Calculations on the AlFI + I channel of gas-phase AlFI2 dissociation with r2SCAN-D4//ωB97X-D3(BJ) (remark: not checked against measurements) yield a dissociation energy at 0 K of 3.33 eV. Calculations on dissociative electron attachment to gas-phase AlCl2(SH) yielding AlCl(SH)⁻ + Cl with B2GP-PLYP-D3(BJ)//ωB97X-D3(BJ) (remark: not checked against measurements) yield a reaction threshold energy from thermochemistry at 0 K of 2.85 eV. With r2SCAN+rVV10//rev-vdW-DF2, we obtain for the reaction CHCHC* → CHC* + CH* on Si-terminated NiSi2(111) (remark: not checked against measurements) a ΔE of reaction with adsorbates at infinite separation of 1.66 eV. With r2SCAN+rVV10, we obtain for a short-circuited NiAl/PbTiO3/NiAl (001) heterostructure with Ni-terminated NiAl and with PbTiO3 in the tetragonal P4mm phase (17 cation planes thick, ending in TiO2, CsCl-type NiAl strained to fit the film, abrupt single-domain model, at the interface that the polarization points toward) (remark: not checked against measurements) a density of atomic contacts across the interface between film-side O and electrode-side Ni of 13.3 per nm², a min. contact length (film O to electrode Ni) of 1.94 Å, an average O(film)–Ni(electrode) bond length of 1.94 Å, a density of atomic contacts across the interface between film-side Ti and electrode-side Ni of 26.6 per nm², a min. contact length (film Ti to electrode Ni) of 2.64 Å and an average Ti(film)–Ni(electrode) bond length of 2.64 Å. Calculations on the Al_{Ti} defect in rutile (titanium dioxide) (charge state +1, S = 1, approximately Cs symmetry) with DD-PBE0 on HSE06 geometries yield a net spin magnetization summed over all Al sites of -0.01 electrons, a net spin magnetization summed over all O sites of 2.12 electrons and a net spin magnetization summed over all Ti sites of -0.11 electrons. Calculations on the gas-phase dissociative electron attachment e⁻ + MoO(Me-amd) → Mo(Me-amd)⁻ + O (Me-amd: N,N'-dimethylacetamidinato) with ωB97M-V//ωB97X-D3(BJ) (remark: not checked against measurements; a ground state's spin is unsure) yield a reaction threshold energy from thermochemistry at 0 K of 6.63 eV. Calculations on HCl decomposition (HCl* → Cl* + H*) over N-modified Rh(111) with 6.0 N adatoms per nm² (periodic surface cell of 1.01 square nanometres) with harmonic transition-state theory on rev-vdW-DF2 (remark: this method missed its lab check on clean surfaces' barriers; the layer has a lower arrangement that the search missed; the layer rearranges into a lower form than its reference) yield a lg(k_fwd/s⁻¹) at 200 °C of 13.0, a lg(k_fwd/s⁻¹) at 300 °C of 13.1 and a lg(k_fwd/s⁻¹) at 400 °C of 13.1. With RPBE//r2SCAN+rVV10, we obtain for a neutral C atom on Si's site in clean Si(001)-2×1, strained by +1.5% in its plane (computational cell spanning 2.44 nm^2) (remark: r2SCAN+rVV10 missed its lab check) a segregation energy from the ninth atomic layer to the sixth atomic layer (negative if favourable) of -0.06 eV. Calculations on an O atom (bonded to C; O-C 1.15 Å) of intact adsorbed tricarbonyl(1,3-cyclohexadiene)ruthenium on bare Cu(111) (coverage 1.14 per nm²) with RPBE ΔSCF on r2SCAN+rVV10 geometries (remark: not checked against measurements; at best metastable, as a reacted form is lower) yield a core-level O 1s binding-energy shift (relative to O bonded to C in gaseous Ru(chd)(CO)3, after adding the adsorbate-free surface's work function) of -1.40 eV. With transition-state theory with Eckart tunneling on CCSD(T)//ωB97X-D3(BJ), we obtain for the exchange reaction WF6(g) + SiH2Cl2(g) → WClF5(g) + SiH2ClF(g) (remark: not checked against measurements; its basis overbinds saddles with such heavy atoms, so the barrier is probably too low) a log10 k_HPL at 100 °C (k in cm³/molecule/s) of -32.1, a log10 k_HPL at 200 °C (k in cm³/molecule/s) of -28.4, a log10 k_HPL at 300 °C (k in cm³/molecule/s) of -26.0 and a log10 k_HPL at 400 °C (k in cm³/molecule/s) of -24.3. With B2GP-PLYP-D3(BJ)//ωB97X-D3(BJ), we obtain for the gas-phase ion-pair formation e⁻ + Zn(NHMe) → Zn⁺ + NHMe⁻ + e⁻ (remark: not checked against measurements) a reaction threshold energy from thermochemistry at 0 K of 9.60 eV. With r2SCAN+rVV10, we obtain for layered hexagonal (held flat) Al0.75Sc0.25N with Ti on 12.5% of the cation sites and compensating vacancies on 4.17% of the cation sites (stress-free, one quasi-random Al28Sc12Ti6N48 cell) (remark: not checked against measurements) a relative energy with respect to the wurtzite phase of 29.1 meV per formula unit.